DFT results

| compound | space group | system | method | remark | E$_{vac}$ − E$_{F}$ [eV] |
|---|---|---|---|---|---|
| LaRhAsF (1 0 0) surface | P4/nmm | 12.0 Å thick film | HISS | - | 3.4 |
| Ra$_{2}$LuMoO$_{6}$ (radium lutetium molybdenum oxide) | Fm-3m | (1 1 0) face, 8.9 Å thick film | r2SCAN+D3(BJ) | - | 2.8 |
| IrPTe | P21/c | (001) surface, 6.0 Å film | r2SCAN meta-GGA | - | 4.8 |
| TaNbN (tantalum niobium nitride) | P2$_{1}$/m | (0 1 0) face, 9.3 Å thick film | HSE06 hybrid DFT | - | 3.5 |
| ZrRhAs (zirconium rhodium arsenide) | F-43m | (1 1 0) face, 6.4 Å thick film | WC | - | 3.7 |
| YPt$_{2}$Ge (yttrium platinum germanide) | Pnma | (0 0 1) face, 8.3 Å thick film | HSE06 hybrid DFT | - | 3.7 |
| Sc$_{3}$GeTe$_{2}$ (0 1 0) surface | Fddd | 8.5 Å thick film | HSE06 hybrid DFT | - | 3.5 |
| La2YRhPd2Sn3 | Amm2 | (010) surface, 19.6 Å film | HISS | - | 2.6 |
| Ir-Cu compound Ir$_{3}$Cu$_{2}$ | R-3m | (0001) face, 10.7 Å thick film | HSE12s | - | 6.1 |
| Mg-Ag-In compound MgAg$_{3}$In$_{3}$ | - | (0001)-oriented film, ~11 Å thick, indexed on the ordered crystal's axes, outermost In replaced by Zn | HSE12+SOC | doubtful: this k-mesh is coarse for a metal | 4.2 |
| Ti$_{4}$CrAlC$_{2}$ (titanium chromium aluminum carbide) | P-6m2 | (11-20) face, 7.5 Å thick film | r2SCAN meta-GGA | doubtful | 3.3 |
| BaPdAgZn | R3m | (11-20) surface, 9.0 Å film | rev-vdW-DF2 | - | 3.4 |
| Fe-Ir-Rh compound Fe$_{2}$IrRh$_{6}$ | C2/m | (1 0 0) face, 12.4 Å thick film | DFT (PBEsol) | - | 5.0 |
| Ir2Pt | I4/mmm | (100) surface, 9.6 Å film | HSE06 hybrid DFT | - | 5.0 |
| V$_{4}$FeGe$_{3}$ (vanadium iron germanide) | I4/mcm | (1 0 0) face, 9.4 Å thick film | BEEF-vdW | doubtful | 4.6 |
| Sr$_{5}$Si$_{4}$ (strontium silicide) | C2/m | (0 1 0) face, 4.8 Å thick film | HISS | - | 2.4 |